Calculated properties

## α-cristobalite SiO2(101) with 4.9 single silanols per nm², reaction O-InMe2* + NH3 → O-InMe(NH2)* + CH4 (co-reactant's ligand exchange; following O-H* + InMe3 → O-InMe2* + CH4; the grafted In is bonded to one O and one OH of the surface), 1.63 nm² cell
RPBE//r2SCAN+rVV10 results
remark: not checked against measurements
precursor-state adsorption energy before reaction (negative = bound): -0.58 eV
reaction energy from separated reactants to separated products: -0.64 eV
reaction energy at the most stable site found, from separated reactants to separated products: -0.64 eV
energy change from separated reactants to products still adsorbed on the surface: -0.51 eV
energy required to desorb the gaseous product: -0.13 eV

## 2×1-reconstructed Si(001), otherwise H-terminated, reaction Ge2H6(g) → Ge2H5* + H* (dissociative adsorption) at the two atoms of one dimer (bare Si and bare Si), periodic surface cell, 2.36 nm²
r2SCAN+rVV10 results
remark: not checked against measurements
precursor-state adsorption energy before reaction (negative = bound): -0.49 eV
product energy referenced to the separated reactants: -2.67 eV

## bare Ge(100), with buckled dimers (p(2×2)), etch step CH2F2(g) → CH2F (on 1 Ge) + F (on 1 Ge) (CH2F2 breaking its C-F bond), 1.28 nm² cell
r2SCAN+rVV10 results
remark: not checked against measurements
adsorption energy of the pre-reaction complex (negative if exothermic): -0.33 eV
relative energy of the product (separated reactants = 0): -1.67 eV

## clean Si(001)-2×1, reaction SnH4(g) → SnH3* + H* (dissociative adsorption; SnH3 goes to the Ge atom and H to the Si atom) at neighbouring atoms of two dimers in one row (bare Si and bare Ge), 2.36 nm² cell
HSE06-D3(BJ)//r2SCAN+rVV10 results
remark: not checked against measurements
precursor-state adsorption energy before reaction (negative = bound): -0.78 eV
product energy referenced to the separated reactants: -2.13 eV

## H-covered 4H-SiC(0001) with bilayer steps, reaction SiH2Cl2(g) + H* → SiH2Cl* + HCl(g) (exchange with a surface group; the two bonds swap partners) at a surface C atom at a step's edge, 2.62 nm² cell
r2SCAN+rVV10 results
remark: not checked against measurements
precursor-state adsorption energy before reaction (negative = bound): -0.30 eV
reaction energy from separated reactants to separated products: 1.21 eV
energy change from separated reactants to products still adsorbed on the surface: 1.03 eV
energy required to desorb the gaseous product: 0.18 eV

## GaAs(100)-(2×2), ending in As dimers with one H each, etch step *AsH + HBr(g) → Br (on 2 Ga) + *AsH-H (HBr splitting its H-Br bond), 1.28 nm^2 surface supercell
RPBE//r2SCAN+rVV10 results
remark: not checked against measurements
adsorption energy of the unreacted molecule (negative = exothermic): 0.09 eV
energy of reaction, separated reactants to product: -0.50 eV

## (0001) surface of β-Si₃N₄ terminated by NH₂ (6.0 nm⁻²) and NH (6.0 nm⁻²), etch step (*N)2(*NH)Si(SH) + H2O(g) → (*N)2Si(OH)(SH)···*NH2 (H2O adding across the Si-N back bond (to *NH)), supercell cross-section 1.50 nm²
HSE06-D3(BJ)//r2SCAN+rVV10 with a CCSD(T) cluster correction results
remark: not checked against measurements
adsorption energy of the pre-reaction complex (negative if exothermic): -0.39 eV
relative energy of the product (separated reactants = 0): 0.82 eV

## fluorine-terminated m-HfO₂(1̄11) with a F surface density of 18.3 nm⁻², ligand transfer F* + TiCl4 → Cl* + TiFCl3, which hands Cl to a top Hf atom (originally bonded to 5 F and 3 O), 1.31 nm^2 surface supercell
HSE06-D3(BJ)//r2SCAN+rVV10 results
remark: not checked against measurements; the starting site has a lower form; the surface is metastable, as it has a lower form
adsorption energy of the unreacted molecule (negative = exothermic): -0.82 eV
reaction energy with products still adsorbed, relative to the separated reactants: -0.47 eV